{"compound": "Rb2LiHgCl5", "space_group": "Cmc21", "method": "r²SCAN+rVV10", "EFG tensor eigenvalue Vzz for Li [×10²¹ V/m²]": -0.071, "EFG tensor eigenvalue Vzz for Hg [×10²¹ V/m²]": -20.9, "Hg-site field-gradient asymmetry parameter": 0.53}
{"compound": "AgBa6Pt", "space_group": "No. 163", "method": "DFT-r2SCAN", "EFG tensor eigenvalue Vzz for Ag [×10²¹ V/m²]": 0.84, "Ag-site field-gradient asymmetry parameter": 0.00}
{"compound": "Al3PtSc2", "space_group": "No. 166", "method": "DFT-r2SCAN", "EFG tensor eigenvalue Vzz for Pt [×10²¹ V/m²]": 6.69, "Pt-site field-gradient asymmetry parameter": 0.00}
{"compound": "AuBa3Rh", "space_group": "No. 11", "method": "DFT-r2SCAN", "EFG tensor eigenvalue Vzz for Au [×10²¹ V/m²]": -5.86, "Au-site field-gradient asymmetry parameter": 0.98, "magnitude of CQ(Au) [MHz]": 77.4, "highest ν_NQR(Au) [MHz]": 44.5}
{"compound": "NiPt2Zn4", "space_group": "No. 166", "method": "DFT-r2SCAN", "EFG tensor eigenvalue Vzz for Pt [×10²¹ V/m²]": 4.10, "Pt-site field-gradient asymmetry parameter": 0.00}
{"compound": "GeIr2Na2S6", "space_group": "No. 12", "method": "DFT-r2SCAN", "EFG tensor eigenvalue Vzz for Ir [×10²¹ V/m²]": 7.78, "Ir-site field-gradient asymmetry parameter": 0.29, "magnitude of CQ(Ir) [MHz]": 153, "highest ν_NQR(Ir) [MHz]": 77.8}
{"compound": "Sr3Zn", "space_group": "Pnma", "method": "DFT-r2SCAN", "EFG tensor eigenvalue Vzz for Zn [×10²¹ V/m²]": 2.46, "Zn-site field-gradient asymmetry parameter": 1, "magnitude of CQ(Zn) [MHz]": 7.25, "highest ν_NQR(Zn) [MHz]": 1.92}
{"compound": "BaBi2Pt", "space_group": "No. 63", "method": "r²SCAN+rVV10", "EFG tensor eigenvalue Vzz for Pt [×10²¹ V/m²]": -2.82, "Pt-site field-gradient asymmetry parameter": 0.58}
{"compound": "AuPt", "space_group": "No. 166", "method": "DFT-r2SCAN", "EFG tensor eigenvalue Vzz for Pt [×10²¹ V/m²]": -6.58, "Pt-site field-gradient asymmetry parameter": 0.00, "EFG tensor eigenvalue Vzz for Au [×10²¹ V/m²]": 0.61, "Au-site field-gradient asymmetry parameter": 0.00, "magnitude of CQ(Au) [MHz]": 8.00, "highest ν_NQR(Au) [MHz]": 4.00}
{"compound": "YZrIr4", "space_group": "F-43m", "method": "DFT-r2SCAN", "EFG tensor eigenvalue Vzz for Ir [×10²¹ V/m²]": -21.9, "Ir-site field-gradient asymmetry parameter": 0.00, "magnitude of CQ(Ir) [MHz]": 432, "highest ν_NQR(Ir) [MHz]": 216}
{"compound": "In3IrRh2Y3", "space_group": "No. 189", "method": "DFT-r2SCAN", "EFG tensor eigenvalue Vzz for Ir [×10²¹ V/m²]": 15.7, "Ir-site field-gradient asymmetry parameter": 0.00}
{"compound": "GePtTe", "space_group": "No. 31", "method": "DFT-r2SCAN", "EFG tensor eigenvalue Vzz for Pt [×10²¹ V/m²]": -2.68, "Pt-site field-gradient asymmetry parameter": 0.90}